First-principles data

Crystal, Case, Method, Remark, Result
bare Ru(0001) slab, "surface Ru atom (bonded to 9 Ru, and to O of the adsorbate; 0.1 Å above the adsorbate-free surface's top heavy atom; one of 5 alike) beside reacted O3 (split into 3 × O (on Ru)), θ = 0.99 nm⁻²", RPBE ΔSCF on r²SCAN+rVV10 geometries, other products may be lower, binding energy Eb of the ruthenium 3d5/2 level with respect to the Fermi energy after calibration to one experimental line 279.95 eV; Ru 3d5/2 core-level shift with respect to the substrate line -0.04 eV
RuAl(110) (clean surface), "surface Ru atom (bonded to H, 6 Al and 4 Ru, and to 2 C of the adsorbate; 0.2 Å above the adsorbate-free surface's top heavy atom; one of 2 alike) beside reacted GaEt3 (split into C2H5Ga (on Al and Ru) and 2 × C2H5 (on Ru)), θ = 1.00 nm⁻²", PBEsol ΔSCF on r²SCAN+rVV10 geometries, "its lab check passed, but had no case like this; its calibration, in a metal, may not carry over; other products may be lower", binding energy Eb of the ruthenium 3d5/2 level with respect to the Fermi energy after calibration to one experimental line 279.14 eV